Computed values

formula & symmetry & case & functional & remark & calculated widest gap near the Fermi level [eV] & calculated gap between filled and empty levels [eV] \\
\hline
trigonal silver fulminate (AgNCO) & R-3 & Ge substituting for C, 1 in 6 & HSE06 & doubtful: the cell isn't fully relaxed & 2.907 & 2.907 \\